Simulation summary

[dielectric-dependent r2SCAN hybrid on r2SCAN geometries] cubic Si (Fd-3m), C interstitial at the 30° Shockley partial dislocation, Burgers vector 1/6⟨112⟩, line along ⟨110⟩, glide plane (111), core structure: glide set, with its core atoms paired along the line, one defect per 15.4 Å of line (remark: the same calculation in r2SCAN missed its lab check): binding energy to the dislocation (positive if they attract, charge 0) = 1.60 eV